Calculated properties

compound & system & theory & remark & result \\
\hline
amorphous ternary oxide containing gallium and zinc in a mole ratio of 1 to 5 & O atom (bonded to 1 Ga and 3 Zn; 3.58 Å from the defect) at an O vacancy with one H 2.4 Å away (charge -1; as H on metal; the missing O was bonded to 4 Zn; the metals nearest to the vacant site are Zn at 1.6 Å, Zn at 1.6 Å, Zn at 1.8 Å, Zn at 2.3 Å and Zn at 3.2 Å) & LAK on r²SCAN geometries & such values missed their lab check; a learned potential made the glass; the structure isn't a minimum in HSE06; it may ionize in a larger cell; metals trap two of the electrons, and in HSE06 such forms are almost never as stable as charge +1 & C_Q(¹⁷O) -2.44 MHz \\
non-crystalline In–Ga–Zn oxide with [In]:[Ga]:[Zn] = 2:1:3 & O atom (bonded to 1 In and 2 Zn; 2.77 Å from the defect) at an O vacancy (charge 0; the missing O was bonded to 3 In and 1 Zn; nearest metals In at 1.7 Å, Zn at 1.9 Å, In at 2.5 Å, In at 2.6 Å and In at 3.2 Å) & LAK on r²SCAN geometries & such values missed their lab check; a learned potential made the glass; includes a lasting rearrangement of the glass & C_Q(¹⁷O) 4.34 MHz \\
non-crystalline In–Ga–Zn oxide with [In]:[Ga]:[Zn] = 3:2:1 & O atom (bonded to 1 In, 1 Ga and 2 Zn; 2.87 Å from the defect) at an O vacancy (charge 0; the missing O was bonded to 1 In, 1 Ga and 2 Zn; nearest metals Ga at 1.7 Å, Zn at 2.0 Å, In at 2.4 Å, Zn at 2.5 Å and Ga at 3.2 Å) & LAK on r²SCAN geometries & such values missed their lab check; a learned potential made the glass & C_Q(¹⁷O) -1.93 MHz \\
non-crystalline In–Ga–Zn oxide with [In]:[Ga]:[Zn] = 2:1:2 & O atom (neighbours Ga at 1.84 Å (which has 4 O), Zn at 2.00 Å (4 O), Zn at 2.07 Å (3 O), Zn at 2.28 Å (4 O); 2.63 Å from the defect) at interstitial H (charge -1; as H on metal; nearest metals Zn at 1.7 Å, Zn at 1.7 Å, In at 3.2 Å, In at 3.2 Å and Zn at 3.5 Å) & HSE06 on r²SCAN geometries & such values missed their lab check; a learned potential made the glass; usually not the lowest form at this charge & C_Q(¹⁷O) 4.23 MHz; electric field gradient asymmetry parameter 0.82 \\
amorphous Ga-Zn oxide (Ga:Zn = 1:1) & O atom (bonded to 1 Ga and 2 Zn; 3.11 Å from the defect) at an O vacancy (charge 0; the missing O was bonded to 1 Ga and 2 Zn; nearest metals Ga at 1.5 Å, Zn at 1.6 Å, Zn at 1.7 Å, Zn at 3.5 Å and Zn at 3.6 Å) & DFT (r2SCAN) & such values missed their lab check; a learned potential made the glass & C_Q(¹⁷O) 5.40 MHz; electric field gradient asymmetry parameter 0.71 \\
amorphous ternary oxide containing gallium and zinc in a mole ratio of 5 to 1 & O atom (bonded to 2 Ga and 1 Zn; 2.42 Å from the defect) at interstitial H (charge +1; as a hydroxyl; nearest metals Ga at 2.5 Å, Ga at 2.5 Å, Ga at 2.8 Å, Zn at 3.1 Å and Zn at 3.3 Å) & HSE06 on r²SCAN geometries & such values missed their lab check; a learned potential made the glass & C_Q(¹⁷O) 5.84 MHz \\
amorphous ternary oxide containing indium and zinc in a mole ratio of 1 to 3 & O atom (bonded to 1 In and 3 Zn; 3.51 Å from the defect) at interstitial H (charge +1; as a hydroxyl; nearest metals Zn at 2.4 Å, Zn at 2.4 Å, Zn at 2.6 Å, Zn at 2.6 Å and In at 2.6 Å) & LAK on r²SCAN geometries & such values missed their lab check; a learned potential made the glass & C_Q(¹⁷O) 2.16 MHz \\
amorphous ternary oxide containing indium and zinc in a mole ratio of 2 to 1 & O atom (bonded to 4 In and 1 Zn; 3.06 Å from the defect) at interstitial H (charge -1; as H on metal; nearest metals In at 1.9 Å, In at 1.9 Å, In at 2.5 Å, In at 3.1 Å and In at 3.4 Å) & LAK on r²SCAN geometries & such values missed their lab check; a learned potential made the glass; the structure isn't a minimum in HSE06; usually not the lowest form at this charge; includes a lasting rearrangement of the glass & C_Q(¹⁷O) -1.42 MHz \\